rock-salt MgO, Ga-for-Mg substitution adjacent to a B-for-Mg substitution, charge +2, Cs symmetry, local vibrational mode: the 2nd highest of 4
functional: HSE06 at r²SCAN's lattice
remark: its lab check passed, but had no case like this
harmonic wavenumber: 1178 cm-1

wurtzite GaN [P6_3mc], P-for-N substitution adjacent to a Fe-for-Ga substitution, ground-state structure at each charge state q
functional: DD-r²SCAN
remark: not checked against measurements
transition level above valence band (0/-1): 2.96 eV
pressure coefficient of the transition level's height above the valence band (0/-1): 8 meV/GPa
pressure coefficient of the transition level's depth below the conduction band (0/-1): 30 meV/GPa